Formula; Case; Functional; Remark; Quadrupole coupling C_Q of ¹¹⁵In [MHz]
amorphous-phase InGaZnO4; In atom (bonded to 5 O at 2.00 to 2.38 Å), defect-free quenched configuration #3; HSE06 on r2SCAN geometries; "such values missed their lab check, which had only other elements; a learned potential made the glass"; 235